HSE predicts that Ga,P-codoped polar orthorhombic Hf0.5Zr0.5O2 (Pca2₁) with 3.12% Ga and 3.12% P on the cation sites (mechanically free, single Hf15Zr15GaPO64 SQS, monodomain, long axis as 1, polarization as 3, sign of P taken from the fluorite reference) (remark: not checked against measurements) has a piezoelectric tensor component d33 of -1.6 pm/V, a piezoelectric tensor component d31 of -8.1 pm/V, a piezoelectric tensor component d32 of -2.7 pm/V, a piezoelectric tensor component d15 of -6.1 pm/V, a piezoelectric tensor component d24 of 7.1 pm/V and an effective piezoelectric coefficient d33,f of a clamped film along c of -4.33 pm/V. HSE gives polar orthorhombic HfO2 doped with 3.12% Sr (cation-site basis) with both compensating (1.56%) and uncompensated (1.56%) vacancies on the O sites (mechanically free, single Hf31SrO62 SQS, monodomain, long axis as 1, polarization as 3, sign of P taken from the fluorite reference) (remark: not checked against measurements) a piezoelectric tensor component d33 of -1.9 pm/V, a piezoelectric tensor component d31 of -3.3 pm/V, a piezoelectric tensor component d32 of -1.8 pm/V, a piezoelectric tensor component d15 of -3.4 pm/V, a piezoelectric tensor component d24 of 5.4 pm/V and an effective piezoelectric coefficient d33,f of a clamped film along c of -3.36 pm/V. LDA gives Ca-doped polar orthorhombic Hf0.75Zr0.25O2 (Pca2₁) with Ca on 3.12% of cation sites and charge-compensating vacancies on 1.56% of O sites (mechanically free, single Hf23Zr8CaO63 SQS, monodomain, long axis as 1, polarization as 3, sign of P taken from the fluorite reference) (remark: not checked against measurements) a piezoelectric tensor component d33 of -2.7 pm/V, a piezoelectric tensor component d31 of -0.5 pm/V, a piezoelectric tensor component d32 of -2.5 pm/V, a piezoelectric tensor component d15 of -1.3 pm/V, a piezoelectric tensor component d24 of 7.7 pm/V and an effective piezoelectric coefficient d33,f of a clamped film along c of -3.71 pm/V. GGA-PBEsol gives Ge,Ce-codoped polar orthorhombic ZrO2 (Pca2₁) with 6.25% Ge and 6.25% Ce on the cation sites (mechanically free, single Zr28Ge2Ce2O64 SQS, monodomain, long axis as 1, polarization as 3, sign of P taken from the fluorite reference) (remark: not checked against measurements; uncertain, as one strain is very soft) a piezoelectric tensor component d33 of -4.4 pm/V, a piezoelectric tensor component d31 of -1.9 pm/V, a piezoelectric tensor component d32 of -4.9 pm/V, a piezoelectric tensor component d15 of -7.2 pm/V and a piezoelectric tensor component d24 of 21.9 pm/V. GGA-PBEsol gives In and La co-doped wurtzite AlN (16.7% and 16.7% of cation sites, respectively) (fully relaxed, single Al32In8La8N48 SQS, single domain) (remark: the same calculation in r2SCAN+rVV10 missed its lab check) a piezoelectric tensor component d33 of 7.7 pm/V, a piezoelectric tensor component d31 of -3.8 pm/V, a piezoelectric tensor component d15 of -8.3 pm/V and an effective piezoelectric coefficient d33,f of a clamped film along c of 4.88 pm/V. r2SCAN+rVV10 predicts that polar orthorhombic (Pca21) ZrO2 with Ge on 6.25% of the cation sites and Sn on 6.25% of the cation sites (stress-free, one quasi-random Zr28Ge2Sn2O64 cell, single domain, axis 1 the long one and 3 along the polarization as counted from fluorite) (remark: not checked against measurements; uncertain, as one strain is very soft) has a piezoelectric tensor component d33 of -4.7 pm/V, a piezoelectric tensor component d31 of -13.1 pm/V, a piezoelectric tensor component d32 of -3.2 pm/V, a piezoelectric tensor component d15 of -12.8 pm/V and a piezoelectric tensor component d24 of 11.4 pm/V. r2SCAN+rVV10 gives polar orthorhombic (Pca21) Hf0.5Zr0.5O2 with Ga on 3.12% of the cation sites and F on 1.56% of the anion sites (stress-free, one quasi-random Zr16Hf15GaO63F cell, single domain, axis 1 the long one and 3 along the polarization as counted from fluorite) (remark: not checked against measurements) a piezoelectric tensor component d33 of -2.3 pm/V, a piezoelectric tensor component d31 of -3.4 pm/V, a piezoelectric tensor component d32 of -2.3 pm/V, a piezoelectric tensor component d15 of -3.8 pm/V, a piezoelectric tensor component d24 of 7.9 pm/V and an effective piezoelectric coefficient d33,f of a clamped film along c of -4.01 pm/V. GGA-PBEsol predicts that w-ZnS:Mg with Mg at 16.7% of cation sites (fully relaxed, single Zn40Mg8S48 SQS, single domain) (remark: not checked against measurements) has a piezoelectric tensor component d33 of 3.3 pm/V, a piezoelectric tensor component d31 of -1.9 pm/V, a piezoelectric tensor component d15 of -5.0 pm/V and an effective piezoelectric coefficient d33,f of a clamped film along c of 2.00 pm/V. LDA predicts that carbon-doped polar orthorhombic HfO2 (space group Pca2_1), C on 1.56% of anion sites, compensating V_O on 1.56% of O sites (zero external stress, Hf32CO62 periodic cell, one domain, index 1 for the long axis and 3 for the polar axis, pointing along P relative to fluorite) (remark: not checked against measurements) has a piezoelectric tensor component d33 of -1.8 pm/V, a piezoelectric tensor component d31 of -1.4 pm/V, a piezoelectric tensor component d32 of -1.5 pm/V, a piezoelectric tensor component d15 of -1.0 pm/V, a piezoelectric tensor component d24 of 9.3 pm/V and an effective piezoelectric coefficient d33,f of a clamped film along c of -2.73 pm/V. r2SCAN+rVV10 predicts that Ho-doped polar orthorhombic Hf0.5Zr0.5O2 (Pca2₁) with Ho on 12.5% of cation sites and charge-compensating vacancies on 3.12% of O sites (mechanically free, single Hf14Zr14Ho4O62 SQS, monodomain, long axis as 1, polarization as 3, sign of P taken from the fluorite reference) (remark: not checked against measurements; functionals disagree widely) has a piezoelectric tensor component d33 of -1.3 pm/V and an effective piezoelectric coefficient d33,f of a clamped film along c of -1.77 pm/V. LDA predicts that polar orthorhombic (Pca2_1) ZrO2, Y on 3.12% of cation sites, Gd on 3.12% of cation sites, compensating O vacancies on 1.56% of O sites (mechanically free, single Zr30YGdO63 SQS, monodomain, long axis as 1, polarization as 3, sign of P taken from the fluorite reference) (remark: not checked against measurements) has a piezoelectric tensor component d33 of -3.7 pm/V, a piezoelectric tensor component d31 of 0.6 pm/V, a piezoelectric tensor component d32 of -3.4 pm/V, a piezoelectric tensor component d15 of -1.1 pm/V, a piezoelectric tensor component d24 of 9.4 pm/V and an effective piezoelectric coefficient d33,f of a clamped film along c of -4.65 pm/V. GGA-PBEsol predicts that Tb-doped polar orthorhombic ZrO2 (Pca2₁) with Tb on 18.8% of cation sites and charge-compensating vacancies on 4.69% of O sites (mechanically free, single Zr26Tb6O61 SQS, monodomain, long axis as 1, polarization as 3, sign of P taken from the fluorite reference) (remark: not checked against measurements; the polar phase is strongly distorted; a more distorted form of the stress-free polar phase is lower) has a piezoelectric tensor component d33 of -1.0 pm/V, a piezoelectric tensor component d31 of 3.5 pm/V, a piezoelectric tensor component d32 of -1.4 pm/V, a piezoelectric tensor component d15 of 4.8 pm/V, a piezoelectric tensor component d24 of 14.2 pm/V and an effective piezoelectric coefficient d33,f of a clamped film along c of -0.56 pm/V. GGA-PBEsol predicts that Ba-doped polar orthorhombic Hf0.25Zr0.75O2 (Pca2₁) with Ba on 3.12% of cation sites and charge-compensating vacancies on 1.56% of O sites (mechanically free, single Zr24Hf7BaO63 SQS, monodomain, long axis as 1, polarization as 3, sign of P taken from the fluorite reference) (remark: not checked against measurements) has a piezoelectric tensor component d33 of -2.4 pm/V, a piezoelectric tensor component d31 of -2.2 pm/V, a piezoelectric tensor component d32 of -3.7 pm/V, a piezoelectric tensor component d15 of -3.3 pm/V, a piezoelectric tensor component d24 of 8.2 pm/V and an effective piezoelectric coefficient d33,f of a clamped film along c of -4.34 pm/V. HSE predicts that polar orthorhombic (Pca21) HfO2 with Y on 6.25% of the cation sites, Ce on 3.12% of the cation sites and compensating vacancies on 1.56% of the O sites (stress-free, one quasi-random Hf29Y2CeO63 cell, single domain, axis 1 the long one and 3 along the polarization as counted from fluorite) (remark: not checked against measurements) has a piezoelectric tensor component d33 of -1.6 pm/V, a piezoelectric tensor component d31 of -3.2 pm/V, a piezoelectric tensor component d32 of -1.7 pm/V, a piezoelectric tensor component d15 of -2.9 pm/V, a piezoelectric tensor component d24 of 6.0 pm/V and an effective piezoelectric coefficient d33,f of a clamped film along c of -3.00 pm/V. r2SCAN+rVV10 predicts that polar orthorhombic (Pca21) Hf0.5Zr0.5O2 with Y on 3.12% of the cation sites and F on 1.56% of the anion sites (mechanically free, single Zr16Hf15YO63F SQS, monodomain, long axis as 1, polarization as 3, sign of P taken from the fluorite reference) (remark: not checked against measurements) has a piezoelectric tensor component d33 of -2.4 pm/V, a piezoelectric tensor component d31 of -2.4 pm/V, a piezoelectric tensor component d32 of -2.4 pm/V, a piezoelectric tensor component d15 of -2.6 pm/V, a piezoelectric tensor component d24 of 7.4 pm/V and an effective piezoelectric coefficient d33,f of a clamped film along c of -3.90 pm/V. r²SCAN predicts that Pr-doped polar orthorhombic HfO2 (Pca2₁) with Pr on 18.8% of cation sites and charge-compensating vacancies on 4.69% of O sites (mechanically free, single Hf26Pr6O61 SQS, monodomain, long axis as 1, polarization as 3, sign of P taken from the fluorite reference) (remark: not checked against measurements; the polar phase is strongly distorted) has a piezoelectric tensor component d33 of -1.2 pm/V, a piezoelectric tensor component d31 of -2.9 pm/V, a piezoelectric tensor component d32 of -0.4 pm/V, a piezoelectric tensor component d15 of 1.0 pm/V, a piezoelectric tensor component d24 of 4.9 pm/V and an effective piezoelectric coefficient d33,f of a clamped film along c of -2.26 pm/V.